Simulation summary

Formula, Space group, Theory, Shear modulus [GPa], Young's modulus [GPa]
Gd8Al7SbO24, P-1, r2SCAN, 87, 227
Y5Rh2Te2, Cmce, r2SCAN, 26, 69
cubic Sr3B2N4, Pm-3m, r2SCAN, 38, 97
hexagonal Os3W, P6_3/mmc, r2SCAN, 233, 586
hexagonal Y5Sb3, P6_3/mcm, r2SCAN+rVV10, 43, 108
rhombohedral ordered MnFe2Ge0.5Si0.5, R-3m, r2SCAN, 79, 200
Ruddlesden-Popper Fe2Sr3O6, -, r2SCAN+rVV10, 62, 160
orthorhombic AuMgYb, Pnma, r2SCAN, 26, 68